Simulation summary

1. HgAs2(11-20) slab in P-3m1, #164, 9.2 Å thin film: HSE06 conduction band minimum below the vacuum level 3.90 eV
2. NiNb in P4/mmm, #123: HSE12s theoretical band-gap energy 0.00 eV
3. Fe8Si(101) slab in I4/mmm, #139, 9.3 Å thin film: PBEsol nearest-neighbor distance averaged over all atoms 2.379 angstrom, film thickness t from the outermost nuclear positions 8.914 angstrom, min. internuclear distance 2.350 angstrom
4. GaCrAg2F8 in Cmmm, #65, neutral Ag vacancy, periodic cell with 24 atoms: HSE06 theoretical widest band gap in the vicinity of the Fermi level 3.877 eV, theoretical E_LUMO − E_HOMO 0.000 eV, total spin moment ms of the cell 5 μ_B, highest spin magnetic moment among all atomic sites 2.492 μ_B
5. Sn3Si2 in Imma, #74: LDA electronic density of states near the Fermi level (within about 0.4 eV) 0.094 states/eV per atom
6. Rb4KF5 in I4/m: SevenNet-0 (machine-learned potential) bulk elastic modulus 26 GPa
7. Cd3ZnSe2Te2 in R3m, neutral Cd vacancy (next to 3 Se and 1 Te), 32-atom cell, from the pure elements: LDA (remark: doubtful: it includes the strain energy of another functional's geometry) energy of formation 3.17 eV
8. NiK2O2, (110) thin film, thickness ~11 Å, Co replacing the outermost Ni atoms: PBEsol conduction band minimum below the vacuum level 3.54 eV
9. chalcopyrite SnCdAs2, Bi substituting for Cd, 1/8 substitution: SCAN theoretical E_LUMO − E_HOMO 0.000 eV
10. C14 Os2Ce(10-10) slab, 13.8 Å thin film: r2SCAN work function Φ 3.01 eV
11. AgScAs2(101) slab in P4/nmm, #129, 10.7 Å thin film: r2SCAN work function Φ 3.37 eV
12. Ta8Pt in I4/mmm, (100) surface, 4.8 Å film: HSE06 electronic density of states near the Fermi level (within about 0.2 eV) 0.741 states/eV per atom
13. ZnSr(001) slab in Pnma, #62, 9.3 Å thin film: PBEsol work function Φ 2.75 eV
14. AgCd2GaS2Se2 in Cm, Te substituting for Se (next to 3 Cd and 1 Ga), 1 in 8: PBEsol energy of substitution 0.65 eV
15. Zn2Cd2SSeTe2 in P-4: r2SCAN ΔHf -0.67 eV per atom
16. PdY3(100) slab in Pnma, #62, 10.4 Å thin film: mBEEF work function Φ 2.73 eV